## ScV2N (Cmmm)
DFT-HSE06 results
remark: without LO-TO splitting
highest Γ-point phonon frequency: 685 cm-1

## Ir1 Se4 Sn1 (#12), biaxial ε∥ = +1.6%, (100) plane
r²SCAN+D3(BJ) results
remark: without LO-TO splitting
highest Γ-point phonon frequency: 213 cm-1

## N3 O1 S2 Y6 (#12)
SevenNet-l3i5 (machine-learned potential) results
remark: without LO-TO splitting
highest Γ-point phonon frequency: 407 cm-1

## Ag3 Ni2 Ti3 (#189)
MACE-MPA-0 (machine-learned potential) results
remark: without LO-TO splitting
highest Γ-point phonon frequency: 202 cm-1